We ran r2SCAN meta-GGA on InS3Y (P2_12_12_1) (element: In) and found that its lowest frequency by r2SCAN among the optical phonons at the zone's centre and the waves that double the cell is 39 cm⁻¹.